First-principles data

Task: estimate the DFT-PBEsol result for a Ga_As center in Zr₆FeAs₂ (space group P31m) (on 1 of 6 sublattice sites).
Answer: density of electronic states g(E) within roughly 0.4 eV on either side of the Fermi level 0.947 states/eV per atom

Q: What does hybrid DFT (HSE06) give for the (1 0 0) face of CaMgBi (space group I4/mmm) (6.8 Å slab)?
A: The calculated VBM–CBM gap is 0.00 eV.

Task: estimate the DFT (r2SCAN) result for a Cd_Sb center in Ti₁₀Al₃Sb₃ (space group P6̄2m) (on 1 of 6 sublattice sites).
Answer: density of electronic states g(E) within roughly 0.4 eV on either side of the Fermi level 0.804 states/eV per atom

Q: What does DFT (r2SCAN) give for the (100) surface of Cs2MgBr4 (space group I4/mmm) (8.0 Å film)?
A: The ionization potential (IP) is 5.57 eV.

Task: estimate the DFT (LDA) result for the (0 1 0) face of SrPt₂As₂ (space group P2₁/c) (4.5 Å slab).
Answer: electron work function 3.71 eV

Task: estimate the DFT (LDA) result for the (001) surface of Ba2PdO3 (space group Immm) (13.2 Å film).
Answer: density of electronic states g(E) within roughly 0.2 eV on either side of the Fermi level 0.159 states/eV per atom

Q: What does HSE12s give for Ti₈PdSi₂Sb₄ (space group C2)?
A: The density of electronic states g(E) within roughly 0.4 eV on either side of the Fermi level is 0.628 states/eV per atom.

Task: estimate the SevenNet-l3i5 (machine-learned potential) result for an Al_Ga× center in ordered Ga₀.₅Al₀.₅P₀.₅Sb₀.₅ (space group P4̄m2) (32-atom cell, μi = μi(pure element)).
Answer: defect formation energy -0.26 eV

Task: estimate the DFT (LDA) result for a Cd_Ge center in chalcopyrite MgGeP₂ (on 1 of 8 sublattice sites) (remark: doubtful: it includes the strain energy of another functional's geometry).
Answer: substitution energy E_sub 2.02 eV

Task: estimate the r2SCAN+D3(BJ) result for a C_N center (next to 2 In and 4 Sc) in YSc₂In₃N₆ (space group Pmmm) (on 1 of 12 sublattice sites).
Answer: substitution energy E_sub 3.80 eV

Task: estimate the DFT-PBEsol result for VCo₄Ga₃ (space group I4/mmm) (remark: without LO-TO splitting).
Answer: highest Γ-point phonon frequency 283 cm^-1

Q: What does DFT-PBEsol give for the (1 0 1) face of La₂Sb (space group P4/nmm) (8.2 Å slab)?
A: The electron work function is 2.54 eV.